Calculated properties

| formula | symmetry | theory | result |
|---|---|---|---|
| Ba2Zn3InAl4 | P-4m2 | DFT (r2SCAN) | ΔHf -0.29 eV/atom |
| Mo₂AsP₃ | Cm | DFT (r2SCAN) | R(450 nm) 48 %; R(550 nm) 48 %; R(633 nm) 48 %; R(650 nm) 47 % |
| Na6UO6 | R-3 | DFT (r2SCAN) | Eg (r2SCAN, no SOC) 2.56 eV |
| Zn₂OF₂ | Ibam | DFT (r2SCAN) | ΔHf -2.12 eV/atom |
| ScTiIn₂ | P4/mmm | DFT (r2SCAN) | mean Sc Bader volume 12.7 Å^3; mean Ti Bader volume 15.6 Å^3; mean In Bader volume 27.5 Å^3 |
| Mg4PdAu2 | R-3m | DFT (r2SCAN) | computed Eg 0.00 eV |
| C₁₄H₁₀O₂N₄ | P1̄ | r2SCAN+rVV10 shifted to the HSE06 gap | direct absorption onset at α = 1 μm⁻¹ 4.13 eV; computed absorption edge offset above Eg 0.15 eV; direct absorption onset at α = 10 μm⁻¹ 4.44 eV; coefficient of direct absorption for 589 nm light 0.00 per μm; maximum theoretical PV efficiency for a 0.5-micrometer-thick absorber (direct absorption only) 0.0 % |
| Mn₂IrS₄ | P4₁22 | r2SCAN shifted to the HSE06 gap | static refractive index n(0) 3.54; ε_inf 12.5; refractive index at a wavelength of 589 nm 3.65; long-wavelength birefringence 0.042; refractive-index anisotropy at 589 nm 0.206; direct absorption onset at α = 1 μm⁻¹ 0.91 eV |
| MgInF₅ | C2/c | DFT (r2SCAN) | hole effective mass at 6° from the a* axis 3.4 m0; b-axis hole effective mass 8.0 m0; effective mass of holes at 6° to the c-axis 19 m0 |
| Rh₆Be₅As | Cmmm | DFT (r2SCAN) | dNN(Rh–Be) 2.33 Å; dNN(Rh–As) 2.45 Å |
| In₁₅Sn₄Bi | P4/mmm | DFT (r2SCAN) | ε2^inter(0.5 eV) 104; ε2^inter(0.75 eV) 84; ε2^inter(1 eV) 55; ε2^inter(1.25 eV) 36; ε2^inter(1.5 eV) 27; ε2^inter(2 eV) 21 |
| Rh₄Zn₂SnGe | P4/mmm | DFT (r2SCAN) | ΔHf -0.52 eV/atom |
| stage-2 lithiated graphite (LiC₁₂) | - | r2SCAN+rVV10 | ΔHf -0.02 eV/atom |
| PbGaSbO₆ | P3̄1c | DFT (r2SCAN) | convex hull distance ΔE_hull 22 meV/atom; crystal binding energy relative to isolated atoms 4.30 eV/atom; ρ_calc 7.78 g/cm^3; formation energy per atom including spin-orbit coupling -1.463 eV/atom |
| Ce₂BiN | P4/nmm | r2SCAN+rVV10 | Ce 5d orbital occupancy per atom 1.7; occupied Ce 5d band center relative to the Fermi level -2.80 eV; Ce 4f orbital occupancy per atom 1.2; occupied Ce 4f band center relative to the Fermi level -0.43 eV; Bi 6s orbital occupancy per atom 1.6; occupied Bi 6s band center relative to the Fermi level -10.66 eV |
| Ba2PtSi3 | Fmmm | DFT (r2SCAN) | density of electronic states at εF 0.54 per eV per atom |
| C₃₂H₂₀Cu₂Mo₄N₄O₁₇ | P1̄ | hybrid DFT (HSE06) | computed Eg 3.32 eV |
| SrMg₂Si | P4/nmm | DFT (r2SCAN) | width of the energy range where the principal components of Re ε differ in sign 0.18 eV; mean imaginary dielectric constant ε₂ due to interband transitions at wavelengths of 800 to 2500 nm 14 |
| K₂La₂IrO₇ | R3̄c | hybrid DFT (HSE06) | computed Eg 2.20 eV |
| Ti₈AlBi₂ | C2/m | DFT (r2SCAN) | Ti 3d orbital occupancy per atom 2.9; occupied Ti 3d band center relative to the Fermi level -1.28 eV; Al 3p orbital occupancy per atom 2.7; occupied Al 3p band center relative to the Fermi level -2.45 eV; Bi 6s orbital occupancy per atom 1.7; occupied Bi 6s band center relative to the Fermi level -11.78 eV |
| Y₃MgPt₁₂ | P4/mmm | DFT (r2SCAN) | mean atomic volume 16.7 Å^3/atom |
| Li2TeS3 | P21/c | DFT (r2SCAN) | shear modulus μ 19.1 GPa; Young's modulus E 46.0 GPa; ν 0.20; ρ_calc 3.19 g/cm^3; inverse volume compressibility 25.8 GPa; universal elastic anisotropy index 0.07 |
| C15H17N3O3S | P-1 | r2SCAN+SOC | valence-band spin splitting Δv 0.00 meV; spin-splitting parameter α of the valence band 0.00 eV Å; CB spin splitting 0.00 meV; linear spin-splitting coefficient of the conduction band 0.00 eV Å |
| CuNiTe₃ | Cmc2₁ | DFT (r2SCAN) | 44 component of the elastic stiffness tensor in Voigt notation 19.2 GPa; 55 component of the elastic stiffness tensor in Voigt notation 18.2 GPa; 66 component of the elastic stiffness tensor in Voigt notation 23.2 GPa |